At the r2SCAN level, monoclinic AuCa2As2 [#12] shows an ε″ (interband, 0.5 eV) of 4.2, an ε″ (interband, 0.75 eV) of 3.0, an ε″ (interband, 1 eV) of 2.8, an ε″ (interband, 1.25 eV) of 6.7, an ε″ (interband, 1.5 eV) of 11 and an ε″ (interband, 2 eV) of 13.